Computed values

* orthorhombic Sr3GeO (Pnma, no. 62), (100) surface plane, 10.6 Å film: r²SCAN ionization energy 1.91 eV
* monoclinic Mg2Pd4Sn3 (C2/m, no. 12), (001) surface plane, 9.1 Å film: SCAN+rVV10 density of states within about 0.2 eV of the Fermi level 0.650 states/eV per atom